Simulation summary

β-phase ZrF4(100), ligand transfer F* + AlCl3 → Cl* + AlFCl2, which hands Cl to a top Zr atom (originally bonded to 6 F), simulation cell with a 1.54 nm² cross-section parallel to the surface by r2SCAN+rVV10 => length of the Cl–Zr bond formed in the reaction, in the product geometry 2.32 Å
unmodified (-111) face of monoclinic-phase ZrO2, ligand transfer O* + NbCl5 → O-NbCl4* + Cl*, which hands Cl to a top Zr atom (originally bonded to 6 O), simulation cell with a 1.33 nm² cross-section parallel to the surface by r2SCAN+rVV10 => length of the Cl–Zr bond formed in the reaction, in the product geometry 2.42 Å, length of the Nb–O bond formed in the reaction, in the product geometry 1.82 Å